With ωB97M-V/C-PCM//B3LYP-D4, we obtain for the aqueous SiH2(GeH3)-GeH3 + HF2⁻ reaction (Si–Ge cleavage, SiGe cluster model) (1 explicit waters beyond the reactants, c(etchant) = 1 mol/L, associative) (remark: this method missed its lab check; with so few waters the separated reactants lie too high, so the etchant seems too reactive) a ΔG of the reactant complex vs. separated reactants (25 °C) of 38.3 kJ/mol, a Gibbs free energy change at 25 °C from the separated reactants to transition state 1 (Si-F bond-forming step) of 64.0 kJ/mol, a relative Gibbs energy of the intermediate adduct (25 °C, separated reactants taken as zero) of 47.3 kJ/mol, a ΔG‡ of TS2 (Si–Ge scission with 2 H transfers, 25 °C) measured from the separated reactants of 95.6 kJ/mol and a ΔGPC relative to isolated reactants (T = 25 °C) of -53.8 kJ/mol. With r2SCAN+rVV10, we obtain for the RuAl(110)-supported Nb_5 cluster (bare support) (before reaction with the surface) (remark: this method missed its lab check; the program warned about an electronic state; the slab's magnetism may be an artefact) an energy difference between heaped or upright and flat-lying structures (former minus latter) of 1.33 eV.